When tripotassium hexafluorocobaltate (space group Fm-3m) (gap: own, wavelength: 589, thickness: 500) is calculated with r2SCAN with independent particles and r2SCAN's gap, at 589 nm, the refractive index n at 589 nm (below the direct band gap) is 1.55 and the refractive-index anisotropy Δn at 589 nm (when below the direct energy gap) is 0.000.
When sodium antimony hexafluoride (space group Fm-3m) (gap: HSE06, wavelength: 589, thickness: 500) is calculated with r2SCAN with independent particles and HSE06's gap, at 589 nm, the refractive index n at 589 nm (below the direct band gap) is 1.33 and the refractive-index anisotropy Δn at 589 nm (when below the direct energy gap) is 0.000.